Simulation summary

Within PBE, phosphorus replacing nitrogen (PN) (site 1 of 4) in Ga3AlN4 (P3m1) (1 in 16) (remark: doubtful: it includes the strain energy of another functional's geometry) is found to have a substitution energy E_sub of 2.8 eV.
Within rev-vdW-DF2, In substituting for Ge (site 2 of 4) in Ge4OS3 (Pm) (12.5% In) is found to have a cell parameter a of 4.636 Å, a unit cell dimension b of 3.627 Å, a unit-cell edge length c of 9.700 Å, an average distance from the dopant site to its 3 nearest neighbors of 2.600 Å and a per-atom volume change ΔV/V0 of 2.928 %.
Within HSE06, a (001)-oriented surface of diamond-cubic Ge (11.5 Å film, hydrogen-capped) is found to have an E_vac − E_CBM of 3.5 eV.
A (100)-oriented surface of α-As2Te3 (13.9 Å film) was studied in BLYP, where its E_vac − E_CBM equals 3.8 eV.